4H-silicon carbide (P6$_{3}$mc, No. 186), nitrogen–chlorine complex (N$_{C}$–Cl$_{C}$), 4H polytype, charge +1, spin 1/2, on the hexagonal site of C and the hexagonal site of C, about C1 symmetry, nucleus: C with 4 Si at 1.83 to 1.91 Å, 1.83 Å from the atom with the most spin; r2SCAN on HSE06 geometries (remark: in a test radical the isotropic part was over 25% off the all-electron value); isotropic ¹³C hyperfine coupling a: 33.6 MHz; axial ¹³C hyperfine coupling b (A∥ = a + 2b): 1.69 MHz